* Mo2Te8TiW (No. 25), under an applied pressure of 1.5 GPa: rVV10 N(E) within ~0.4 eV of E_F 0.475 states/eV per atom
* C3NbVW (No. 107): DFT (r2SCAN) N(E) within ~0.4 eV of E_F 0.492 states/eV per atom, highest Γ-point phonon frequency of the simulation cell 748.3 cm-1
* In2Ni (No. 225): SCAN+rVV10 (remark: doubtful) N(E) within ~0.4 eV of E_F 0.392 states/eV per atom
* C3SSe2Y6 (No. 12): DFT-LDA N(E) within ~0.4 eV of E_F 0.149 states/eV per atom
* Au4PdSn (No. 2): DFT (PBEsol) N(E) within ~0.4 eV of E_F 0.340 states/eV per atom, highest Γ-point phonon frequency of the simulation cell 149.7 cm-1
* CdIn3Mg2Sc6 (No. 12), (100)-plane biaxial strain: -1.2%: DFT (r2SCAN) N(E) within ~0.4 eV of E_F 0.793 states/eV per atom, energy difference ΔE with respect to the unstrained lattice 2.423 meV per atom, average in-plane stress (σ_xx + σ_yy)/2 (tensile > 0) -1.480 GPa
* Hf2Mo3VC6 (P3m1): r²SCAN+SOC N(E) within ~0.4 eV of E_F 0.427 states/eV per atom
* B4Lu3Y (No. 8): WC N(E) within ~0.4 eV of E_F 0.610 states/eV per atom
* ordered NbRhSb0.25As0.75 (No. 215): optB88-vdW N(E) within ~0.4 eV of E_F 1.039 states/eV per atom
* Te2Ti (No. 8): DFT-LDA N(E) within ~0.4 eV of E_F 0.793 states/eV per atom
* AuIr2Ta (No. 71): optB88-vdW N(E) within ~0.4 eV of E_F 0.632 states/eV per atom
* O3RuSb (No. 161): PBEsol+SOC N(E) within ~0.4 eV of E_F 0.447 states/eV per atom